Crystal, Space group, System, Theory, Remark, ⟨τ_ph-def⁻¹⟩ at 1.5 THz [ns⁻¹], ⟨τ_ph-def⁻¹⟩ at 2 THz [ns⁻¹], ⟨τ_ph-def⁻¹⟩ at 3 THz [ns⁻¹], ⟨τ_ph-def⁻¹⟩ at 4 THz [ns⁻¹], ⟨τ_ph-def⁻¹⟩ at 6 THz [ns⁻¹], ⟨τ_ph-def⁻¹⟩ at 8 THz [ns⁻¹]
alpha-Ga2O3, R-3c, "interstitial F, charge -1, no free-carrier scattering, 1e20 defects/cm³", HSE06 (partly with r2SCAN force constants) + T-matrix and Boltzmann transport, the same calculation in r2SCAN missed its lab check on dopants that give free carriers; the defect's scattering is probably a little low, 0.80, 2.6, 22, 70, 94, 95